DFT results

| formula | system | method | remark | result |
|---|---|---|---|---|
| Si(SiH$_3$)$_3$-H + HF (Si-H cleavage in water, Si cluster model) | without additional explicit water molecules, etchant 1 mol L⁻¹, direct path (no adduct) | ωB97M-V/SMD//B3LYP-D4 | this method missed its lab check | ΔG$_{RC}$ relative to isolated reactants (T = 25 °C) 16.3 kJ mol⁻¹; free energy change at 25 °C from the separate reactants to the transition state for Si-F bond making, Si-H bond breaking and H transfer 175.8 kJ mol⁻¹; relative Gibbs energy of the post-reaction complex (25 °C, separated reactants as zero) -55.2 kJ mol⁻¹ |
| the aqueous cleavage of the Si-O bond of Si(OH)2F-OH by HF with H3PO4 | 3 further explicit waters, etchant at 1 mol/L, its parts already together, associative path | PBE0-D3(BJ)/SMD//B3LYP-D4 | this method missed its lab check | ΔG$_{RC}$ relative to isolated reactants (T = 25 °C) 16.9 kJ mol⁻¹; relative Gibbs energy of TS1 (Si-F bond forming and H transfer, 25 °C, separated reactants taken as zero) 41.2 kJ mol⁻¹; ΔG for forming the first intermediate, an adduct, from the separate reactants at 25 °C 11.2 kJ mol⁻¹; ΔG of the second intermediate vs. separated reactants (adduct, 25 °C) 25.0 kJ mol⁻¹; Gibbs free energy of the third intermediate (adduct) relative to the separated reactants at 25 °C 15.7 kJ mol⁻¹; free energy of the third transition state (Si-O bond breaking) with respect to the isolated reactants at 25 °C 27.8 kJ mol⁻¹ |